H interstitial near the amorphous Al₂O₃/amorphous SiO₂ interface, on the a-SiO₂ side, 3.6 Å from interface 2, bonds: 1 O at charge +1, 1 Si at charge -1 by HSE06 (remark: one site in one model) -> net spin moment of the cell at charge 0 1 μ_B, q_IAO(H), charge state 0 0.01 e, maximum Hirshfeld spin moment on a single atom (H), charge state 0 0.89 μ_B
W substituting for Ga together with added H near the amorphous SiO₂/amorphous InGaZnO₄ interface (structural model 2), in the amorphous InGaZnO₄, 6.8 Å away from interface 1 by HSE06 (remark: one site in one model) -> net spin moment of the cell at charge +4 0.00 μ_B
Pt_Mo in free-standing monolayer 2H-MoS₂ by HSE06 (remark: the spin is unsure; may be a broken-symmetry spin state; such sites, shapes and spins missed their lab check) -> spin magnetic moment per supercell, charge state 0 0.0 μ_B
Zn on Sn's site in free-standing monolayer SnS (puckered) by HSE06 (remark: such sites, shapes and spins missed their lab check) -> spin magnetic moment per supercell, charge state +2 0.0 μ_B, separation between the Zn atom and its closest neighbour, S, for q = +2 2.34 Å, Bader charge of Zn for the defect in charge state +2 0.97 e, spin magnetic moment per supercell, charge state +1 1 μ_B, separation between the Zn atom and its closest neighbour, S, for q = +1 2.28 Å, Bader charge of Zn for the defect in charge state +1 0.94 e